{"formula": "cubic yttrium oxide", "case": "O-site Cl (Cl_O), charge 0, spin 1/2, about C1 symmetry, nucleus: Y with 6 O at 2.23 to 2.37 Å, 3.54 Å from the atom with the most spin", "xc": "DD-PBE0 on HSE06 geometries", "remark": "hardly checked against measurements for such a metal; the orbital term is left out, and may be large; the isotropic part lacks core polarization", "A_iso(⁸⁹Y) [MHz]": -25.5, "⁸⁹Y dipolar hyperfine coupling constant T (A∥ = A_iso + 2T) [MHz]": -3.24}